Simulation summary

Calculations on V3Te in Pm-3n with r2SCAN yield a net magnetic moment of 0.0 μB per atom.

With r2SCAN, we obtain for CsAg(NO₃)F in P6̄m2, #187 a net magnetic moment of 0.0 μB per atom.

With r2SCAN+rVV10, we obtain for Ca₂ThTe₄ (calcium thorium telluride) in Cmmm, #65 a net magnetic moment of 0.0 μB per atom.

Calculations on Sm₄EuNi₃C (samarium europium nickel carbide) in Cmcm, #63 with r2SCAN (remark: 4f moments left out; the magnetic order is undecided) yield a net magnetic moment of 0.9 μB per atom.

Calculations on Ti₃Nb₂Mn₅ intermetallic in I4/m, #87 with r2SCAN yield a net magnetic moment of 0.2 μB per atom.

With r2SCAN+U, we obtain for Cu₂MnTiO₆ (copper manganese titanium oxide) in P1, #1 a net magnetic moment of 0.0 μB per atom.

With r2SCAN, we obtain for TiNbNi₂ intermetallic in P3̄m1, #164 a net magnetic moment of 0.1 μB per atom.

Calculations on Mn₃Zn₂Ga intermetallic in P3̄m1, #164 with r2SCAN (remark: the magnetic order is undecided) yield a net magnetic moment of 0.6 μB per atom.